Calculations on CaSn2Se3 (I4/mmm) with GGA-PBEsol yield a cell volume per atom of 26.2 Å³/atom. With GGA-PBEsol, we obtain for EuRhSi (P4/nmm) a cell volume per atom of 19.6 Å³/atom.